According to PW91, Ti3Co3GeSi2 (P-62m) (remark: doubtful: it includes the strain energy of another functional's geometry) has an E_form of -0.69 eV atom⁻¹.